formula; symmetry; system; functional; lowest ω_opt(Γ) (< 0 if imaginary) [cm⁻¹]
wurtzite CdTe; P63mc; -; PET-MAD-S 1.6 (machine-learned potential); 30.51
TiCo2Al2; I4/mmm; at 2 GPa; PBEsol; 165.8